First-principles data

| Compound | Space group | Case | Theory | QTAIM charge of a single P atom 4.3 Å away from the defect centre [e] | QTAIM charge of a single In atom 4.4 Å away from the defect centre [e] | QTAIM charge of a single P atom 4.4 Å away from the defect centre [e] | QTAIM charge of a single P atom 5.1 Å away from the defect centre [e] | QTAIM charge of a single In atom 5.4 Å away from the defect centre [e] |
|---|---|---|---|---|---|---|---|---|
| zinc-blende InP | F-43m | interstitial O, charge 0 | DFT (r2SCAN) | -0.82 | 0.83 | -0.82 | -0.82 | 0.82 |